{"compound": "4H-carborundum", "space_group": "P63mc, No. 186", "system": "silicon vacancy defect complexed with a chlorine atom occupying a carbon lattice site (VSi–ClC), 4H polytype, charge -1, on the Si site with 4 C at 1.88 to 1.89 Å and the C site with 4 Si at 1.88 to 1.90 Å, atom: Cl with 3 Si at 2.26 to 2.30 Å, part of the defect", "method": "r²SCAN ΔSCF", "remark": "such values missed their lab check, which had only other elements", "Cl 2p BE shift referenced to the chlorine-on-carbon defect with charge +3 [eV]": -2.23, "initial-state Cl 2p binding-energy shift with respect to the Cl_C defect with charge +3 [eV]": -2.16, "final-state contribution to the Cl 2p core-level shift relative to Cl on the C site in charge state +3 [eV]": -0.07}
{"compound": "diamond cubic elemental silicon", "space_group": "Fd-3m, No. 227", "system": "chlorine interstitial complexed with tellurium on a lattice site (Cl_i–Te_Si), charge +1, atom: Cl with 1 Si at 2.07 Å and 1 Te at 2.73 Å, part of the defect", "method": "HSE06 ΔSCF on r²SCAN geometries", "remark": "such values missed their lab check, which had only other elements; one k-point can split like atoms by about 0.3 eV", "Cl 2p core-level binding energy shift relative to interstitial Cl in charge state +1 [eV]": -1.22}
{"compound": "m-zirconium(IV) oxide", "system": "chlorine atom occupying an oxygen lattice site (ClO), charge -1, on the O site with 3 Zr at 2.05 to 2.16 Å, atom: Cl with 4 Zr at 2.44 to 3.18 Å and 9 O at 2.64 to 3.10 Å, part of the defect", "method": "PBEsol ΔSCF on r²SCAN geometries", "remark": "such values missed their lab check, which had only other elements; less sure, as charge may have moved towards the hole", "Cl 2p BE shift referenced to the chlorine-on-oxygen defect with charge +1 [eV]": -0.47}
{"compound": "molybdenite (moly disulfide)", "space_group": "P63/mmc, No. 194", "system": "hydrogen interstitial complexed with a chlorine atom occupying a sulfur lattice site (H_i–Cl_S), 2H polytype, at the measured lattice, charge 0, atom: Cl with 2 Mo at 2.53 Å and 6 S at 2.85 to 3.26 Å, part of the defect", "method": "HSE06 ΔSCF on r²SCAN geometries", "remark": "such values missed their lab check, which had only other elements", "Cl 2p BE shift referenced to the chlorine-on-sulfur defect with charge +1 [eV]": -1.97}
{"compound": "β-gallium sesquioxide", "space_group": "C2/m, No. 12", "system": "nitrogen atom occupying an oxygen lattice site complexed with a chlorine atom occupying an oxygen lattice site (NO–ClO), charge 0, on the O site with 3 Ga at 1.84 to 1.94 Å and the O site with 4 Ga at 1.87 to 2.07 Å, atom: Cl with 3 Ga at 2.23 to 2.44 Å and 2 O at 2.82 Å, part of the defect", "method": "HSE06 ΔSCF on r²SCAN geometries", "remark": "such values missed their lab check, which had only other elements", "Cl 2p BE shift referenced to the chlorine-on-oxygen defect with charge +1 [eV]": -0.63}
{"compound": "2H-tungsten(IV) sulfide", "space_group": "P63/mmc, No. 194", "system": "hydrogen interstitial complexed with a chlorine atom occupying a sulfur lattice site (H_i–Cl_S), 2H polytype, at the measured lattice, charge 0, atom: Cl with 2 W at 2.54 Å and 6 S at 2.81 to 3.24 Å, part of the defect", "method": "HSE06 ΔSCF on r²SCAN geometries", "remark": "such values missed their lab check, which had only other elements", "Cl 2p BE shift referenced to the chlorine-on-sulfur defect with charge +1 [eV]": -2.24}
{"compound": "α-aluminum(III) oxide", "system": "chlorine atom occupying an oxygen lattice site complexed with a carbon atom occupying an oxygen lattice site (ClO–CO), charge +1, atom: Cl with 1 C at 1.99 Å, 3 Al at 2.16 to 2.27 Å and 1 O at 2.58 Å, part of the defect", "method": "PBEsol ΔSCF on r²SCAN geometries", "remark": "such values missed their lab check, which had only other elements", "Cl 2p BE shift referenced to the chlorine-on-oxygen defect with charge +1 [eV]": 0.50}
{"compound": "2H-tungsten(IV) selenide", "space_group": "P63/mmc, No. 194", "system": "selenium vacancy defect complexed with a chlorine atom occupying a selenium lattice site (VSe–ClSe), 2H polytype, at the measured lattice, charge -1, atom: Cl with 3 W at 2.43 to 2.45 Å, part of the defect", "method": "r²SCAN ΔSCF", "remark": "such values missed their lab check, which had only other elements", "Cl 2p BE shift referenced to the chlorine-on-selenium defect with charge +1 [eV]": -1.01, "initial-state Cl 2p binding-energy shift with respect to the Cl_Se defect with charge +1 [eV]": -0.99, "final-state contribution to the Cl 2p core-level shift relative to Cl on the Se site in charge state +1 [eV]": -0.02}